Formula & Space group & Case & Theory & Result \\
\hline
NaCl-type SnSe & - & substitutional calcium impurity at the tin site (Ca_Sn), substituted fraction x = 1/16 & HSE06 & calculated gap between filled and empty levels 0.000 eV \\
Ba₂Ga₄PSe₇ & P2, no. 3 & two widely spaced dopants & HISS & calculated gap between filled and empty levels 1.212 eV; net spin moment of the cell 2 μB; largest spin moment on one atom 0.473 μB \\